Computed values

r²SCAN on HSE06 geometries predicts that a pair made of C incorporated on the O sublattice and Y incorporated on the Zr sublattice (CO–YZr) in ZrHfO4 (Pc) (polar orthorhombic phase, Hf and Zr in alternate (001) planes, charge 0, spin 1/2, on the O site with 2 Hf and 1 Zr at a mean 2.11 Å, about C1 symmetry, nucleus: Zr with 7 O at 2.00 to 2.27 Å and 1 C at 2.73 Å, 2.73 Å from the atom with the most spin) (remark: this charge is never the stable one; the isotropic part is numerically unsure by about 3 MHz; the isotropic part lacks core polarization; in a test radical the isotropic part was over 25% off the all-electron value) has a ⁹¹Zr Fermi contact term A_iso of 5.33 MHz.
r²SCAN on HSE06 geometries gives a pair made of N incorporated on the O sublattice and N incorporated on the O sublattice (NO–NO) in monoclinic ZrO2 (P21/c) (charge +1, spin 1/2, on the O site with 3 Zr at a mean 2.09 Å and the O site with 3 Zr at a mean 2.09 Å, about C1 symmetry, nucleus: Zr with 6 O at 2.06 to 2.29 Å and 1 N at 2.21 Å, 2.21 Å from the atom with the most spin) (remark: the isotropic part is numerically unsure by about 3 MHz; the isotropic part lacks core polarization; in a test radical the isotropic part was over 25% off the all-electron value) a ⁹¹Zr Fermi contact term A_iso of 5.71 MHz.